Calculated properties

* atomic hydrogen adsorbed on Al-terminated RuAl(100): rev-vdW-DF2 shortest H–Al bond length between adsorbate and surface 1.62 Å
* adsorbed H atom on the mixed Al–Sc termination of Al$_{3}$Sc(111) in the presence of preadsorbed N (14.6 atoms nm⁻²), 1.16 nm² surface supercell: rev-vdW-DF2 (remark: the surface itself rearranges; the layer rearranges into a lower form than its reference; may include a further rebuilding of the surface) shortest H–Al bond length between adsorbate and surface 1.80 Å